Simulation summary

Task: estimate the r2SCAN+rVV10 on rev-vdW-DF2 geometries result for an ordered monolayer of the carboxylic acid C8H8O2 (R-COOH → RCOO* + H*, R = benzyl, H* on a surface anion) on adsorbate-free rutile-type SnO2(110) (2.33 molecules per nm², 1 per cell) (remark: this kind of calculation missed its lab check; sensitive to the slab's thickness; such changes were mostly too negative).
Answer: coating-induced work function change Δφ from the vacuum level shift under flat-band conditions -2.26 eV

Q: What does BEEF-vdW on rev-vdW-DF2 geometries give for an ordered monolayer of the phosphonic acid C10H6F17O3P (R-PO(OH)2 → RPO3* + H2, R = 1H,1H,2H,2H-perfluorodecyl) on Ag(111) (clean surface) (3.47 molecules per nm², 1 per cell) (remark: this kind of calculation missed its lab check; such changes were mostly too negative)?
A: The coating-induced work function change is 2.43 eV.

Q: What does rev-vdW-DF2 give for an ordered monolayer of the alcohol C12H26O (R-OH → RO* + H*, R = dodecyl, H* on a surface anion) on bare tetragonal SrTiO3(001), SrO-ended (4.95 molecules per nm², 3 per cell) (remark: this kind of calculation missed its lab check; such changes were mostly too negative)?
A: The coating-induced work function change Δφ from the vacuum level shift under flat-band conditions is 1.74 eV.

Task: estimate the optB88-vdW on rev-vdW-DF2 geometries result for an ordered monolayer of the carboxylic acid C13H26O2 (R-COOH → RCOO* + ½ H2, R = dodecyl) on clean (110) facet of NiAl (3.46 molecules per nm², 2 per cell) (remark: this kind of calculation missed its lab check; such changes were mostly too negative; noisy by about 0.05 eV).
Answer: coating-induced work function change -1.54 eV